| compound | system | functional | remark | thermochemical threshold energy at 0 K [eV] |
|---|---|---|---|---|
| dissociative electron attachment to gas-phase Fe(O2CH) giving Fe⁻ + O2CH | - | ωB97M-V//ωB97X-D3(BJ) | not checked against measurements; unsure, as CCSD(T) disagrees; a ground state's spin is unsure | 3.49 |
| gas-phase dissociative electron attachment e⁻ + C6F5 → C6F4⁻ (SMILES Fc1c#cc(F)c(F)c1F) + F | parent molecule: pentafluorophenyl radical | ωB97M-V//ωB97X-D3(BJ) | not checked against measurements | 1.77 |
| dissociative electron capture by gaseous COS to give CS⁻ and atomic oxygen | - | ωB97M-V//ωB97X-D3(BJ) | not checked against measurements | 6.91 |
| GeI2⁺ + I + 2e⁻ channel in electron ionization of gaseous GeI3 | - | PBE0-D3(BJ)//ωB97X-D3(BJ) | not checked against measurements | 10.07 |
| dissociative electron ionisation of an isolated HNCO molecule into CO⁺, neutral NH and 2 outgoing electrons | parent molecule: isocyanic acid | CCSD(T)//ωB97X-D3(BJ) | - | 17.62 |
| SO⁺ + H + 2e⁻ channel in electron ionization of gaseous S(O)H | - | r2SCAN-D4//ωB97X-D3(BJ) | not checked against measurements | 12.99 |
| the gas-phase dissociative electron attachment e⁻ + AlMe → Al + CH3⁻ | - | B2GP-PLYP-D3(BJ)//ωB97X-D3(BJ) | not checked against measurements | 3.01 |
| dissociative electron ionisation of an isolated Bi(SH)2 molecule into Bi(SH)⁺, neutral SH and 2 outgoing electrons | - | r2SCAN-D4//ωB97X-D3(BJ) | not checked against measurements | 9.81 |
| gas-phase dissociative ionization e⁻ + tBu-dad → (CH3)3CNCHCNC(CH3)3⁺ + H + 2 e⁻ | parent molecule: 1,4-di-tert-butyl-1,4-diazabutadiene | r2SCAN-D4//ωB97X-D3(BJ) | - | 9.53 |
| HO2 + H⁻ channel of DEA to gaseous H2O2 | parent molecule: hydrogen peroxide | CCSD(T)//ωB97X-D3(BJ) | not checked against measurements | 2.95 |
| gas-phase ion-pair formation e⁻ + SiMe(NH2)3 → SiMe(NH2)2⁺ + NH2⁻ + e⁻ | - | CCSD(T)//ωB97X-D3(BJ) | not checked against measurements | 9.50 |
| the gas-phase dissociative electron attachment e⁻ + Ir(chd) → Ir⁻ + chd | chd: 1,3-cyclohexadiene | ωB97M-V//ωB97X-D3(BJ) | not checked against measurements | 0.69 |